Crystal	Space group	Case	Method	Remark	Result
VRuNb2O8	Immm	biaxial ε_∥ = -2%, (001) plane	PBEsol	doubtful	atomic volume 11 Å^3/atom
Li16Sb2N8O	R-3	-	PBEsol	-	reciprocal of the direction-averaged inverse hole effective mass 0.805 m0
Ta2CSi	Pmmn	pressure: 12 GPa	SCAN	-	DOS near E_F (about ±0.2 eV) 0.483 states/eV per atom
Sc4CN3	Pm-3m	-	PET-MAD-S 1.6 (machine-learned potential)	-	bulk modulus K 182 GPa
Cd4SSeTe2	R3m	-	PET-OMAD-S (machine-learned potential)	without LO-TO splitting	ω_max(Γ) 264 1/cm
HgMg2SeTe2	Imm2	-	PET-MAD-S 1.6+D3(BJ) (machine-learned potential)	without LO-TO splitting	ω_max(Γ) 296 1/cm
Hf4SSe6Te	P3m1	-	PBE+D3(BJ)	-	formation enthalpy -1.3 eV/atom
NiHgAl4	R-3m	-3% biaxial strain in the (0001) plane	MACE-MPA-0 (machine-learned potential)	-	atomic volume 17 Å^3/atom